Calculated properties

With r2SCAN, we obtain for Na2Y2SnS6 (space group C2/m) an Y 4d electron count per atom (filled states) of 1.7, a Sn 5s electron count per atom (filled states) of 1.1, a tin 5s band centre (filled states only, valence band top at zero) of -7.28 eV, a Sn 5p electron count per atom (filled states) of 1.9, a S 3p electron count per atom (filled states) of 4.8 and a sulfur 3p band centre (filled states only, valence band top at zero) of -1.44 eV.
Calculations on rhombohedral Rb4KTl3Br8 (space group R-3m) with r²SCAN+rVV10 yield a Tl 6p electron count per atom (filled states) of 0.8, a Br 4p electron count per atom (filled states) of 5.6 and a bromine 4p band centre (filled states only, valence band top at zero) of -1.19 eV.
Calculations on trigonal CsLiTiCl6 (space group P312) with r²SCAN+rVV10 yield a Cs 5p electron count per atom (filled states) of 6.0, a cesium 5p band centre (filled states only, valence band top at zero) of -5.99 eV, a Ti 3d electron count per atom (filled states) of 2.4, a Cl 3p electron count per atom (filled states) of 5.5 and a chlorine 3p band centre (filled states only, valence band top at zero) of -1.35 eV.
Calculations on cubic Ru3Be17 (space group Im-3) with r2SCAN yield a Ru 4d electron count per atom (filled states) of 7.2 and a centroid of the occupied Ru 4d PDOS (E_F = 0) of -2.69 eV.
Calculations on C11H11F3N2O4S (space group P-1) with r²SCAN+rVV10 yield a N 2p electron count per atom (filled states) of 3.3, a nitrogen 2p band centre (filled states only, valence band top at zero) of -7.20 eV, a S 3p electron count per atom (filled states) of 1.4, a sulfur 3p band centre (filled states only, valence band top at zero) of -7.30 eV, a F 2p electron count per atom (filled states) of 5.1 and a fluorine 2p band centre (filled states only, valence band top at zero) of -7.03 eV.
Calculations on triclinic Ag6Ga2Al (space group P-1) with r2SCAN yield an Al 3p electron count per atom (filled states) of 2.4 and a centroid of the occupied Al 3p PDOS (E_F = 0) of -4.12 eV.
Calculations on monoclinic Sr2LuCrO6 (space group C2/m) with r²SCAN+U yield an O 2p electron count per atom (filled states) of 5.0 and an oxygen 2p band centre (filled states only, valence band top at zero) of -2.49 eV.
Calculations on tetragonal Ca2Au3Ga4Al (space group P-4m2) with r2SCAN yield an Al 3p electron count per atom (filled states) of 2.3 and a centroid of the occupied Al 3p PDOS (E_F = 0) of -3.76 eV.